HSE06 on r²SCAN+rVV10 geometries predicts that layered hexagonal GaN co-doped with 4.17 cat% Mg and 2.08 cat% Ta, held flat (stress-free, one quasi-random Ga45Mg2TaN48 cell) (remark: this method missed its lab check) has a computed electronic band gap (counting any defect levels) of 2.68 eV. HSE06 on r²SCAN+rVV10 geometries predicts that (Ca, Sn)-codoped w-AlN with Ca on 16.7% and Sn on 16.7% of cation sites (stress-free, one quasi-random Al32Ca8Sn8N48 cell, uniform polarization reversal through the layered hexagonal structure) has a computed electronic band gap (at the transition state) of 2.08 eV. LDA predicts that KNbO3 (perovskite) ((110) film at -2% biaxial strain, space group Amm2) (remark: not checked against measurements) has a computed electronic band gap of 1.80 eV. HSE06 on r²SCAN+rVV10 geometries predicts that an antiparallel MgCl2/PtS2 heterobilayer with AbC AcB stacking (MgCl2 on top) (sites lettered from the bottom, anions in capitals, strained to a common lattice) (remark: not checked against measurements) has a computed electronic band gap of 2.61 eV. HSE06 on r²SCAN+rVV10 geometries gives the anatase polymorph of TiO2 with 1 Y and 1 Sb incorporated substitutionally at Ti sites for every 16 formula units (lowest arrangement found, stress-free, space group C2) (remark: not checked against measurements) a computed electronic band gap of 3.73 eV. PBEsol gives polar orthorhombic (Pca21) Hf0.5Zr0.5O2 with Ce on 12.5% of the cation sites (clamped to the polar phase's (111) plane at -2% biaxial strain, in its own lowest orientation, one quasi-random Hf14Zr14Ce4O64 cell) (remark: not checked against measurements) a computed electronic band gap (counting any defect levels) of 2.10 eV. HSE06 gives (Ge, Ce) co-doped monoclinic Hf0.5Zr0.5O2 (P21/c) with 6.25% Ge and 6.25% Ce on the cation sites (stress-free, one quasi-random Hf14Zr14Ge2Ce2O64 cell) (remark: not checked against measurements) a computed electronic band gap (counting any defect levels) of 4.35 eV. DD-PBE0 on r²SCAN+rVV10 geometries predicts that a perovskite BaZrO3 supercell of 8 formula units with 1 Zr replaced by In and another 1 by Ta (lowest arrangement found, stress-free, space group P-1) (remark: not checked against measurements; its symmetry isn't settled) has a computed electronic band gap of 4.62 eV. HSE06 on r²SCAN+rVV10 geometries gives (Be, Si)-codoped w-GaN with Be on 12.5% and Si on 12.5% of cation sites (stress-free, one quasi-random Ga36Be6Si6N48 cell) (remark: this method missed its lab check) a computed electronic band gap (counting any defect levels) of 3.30 eV. HSE06 on r²SCAN+rVV10 geometries predicts that AlN in the wurtzite structure with 12.5% Mg and 12.5% Hf cation substitution in the form of all-dopant cation columns along the c direction (stress-free, Al36Mg6Hf6N48 cell, lowest unconstrained path found for polarization reversal in 48 formula units) has a computed electronic band gap (at the transition state) of 4.37 eV. HSE06 on r²SCAN+rVV10 geometries predicts that (In, La)-codoped w-AlN with In on 12.5% and La on 12.5% of cation sites (stress-free, one quasi-random Al36In6La6N48 cell, lowest unconstrained path found for polarization reversal in 48 formula units) has a computed electronic band gap (at the transition state) of 3.23 eV. rev-vdW-DF2 predicts that a bilayer of H-WSTe (S-W-Te from the bottom) on H-WSTe (Te-W-S from the bottom) in AbA BcB stacking (sites lettered from the bottom, anions in capitals) (remark: not checked against measurements) has a computed electronic band gap of 0.44 eV. HSE06 on r²SCAN+rVV10 geometries predicts that NbOI2-type TaOClI monolayer, Cl above / I below (relaxed from a polar start) (remark: not checked against measurements; it has no polar well) has a computed electronic band gap of 1.79 eV. HSE06 on r²SCAN+rVV10 geometries predicts that a bilayer of α-In2Se3-type Al2Te3 (fourfold side up) on α-In2Se3-type Al2Te3 (fourfold side down) in AbBcA BcAaB stacking (sites lettered from the bottom, anions in capitals) (remark: not checked against measurements) has a computed electronic band gap of 1.36 eV. HSE06 on r²SCAN+rVV10 geometries gives (Ca, Hf)-codoped w-AlN with Ca on 16.7% and Hf on 16.7% of cation sites ((0001) film at -3% biaxial strain, one quasi-random Al32Ca8Hf8N48 cell, uniform polarization reversal through the layered hexagonal structure) a computed electronic band gap (at the transition state) of 2.48 eV. r2SCAN predicts that an SnS-type monolayer of Si2SeTe (Si and Se above, Si and Te below) (relaxed from a polar start) (remark: not checked against measurements; another form is lower than the polar one) has a computed electronic band gap of 1.11 eV.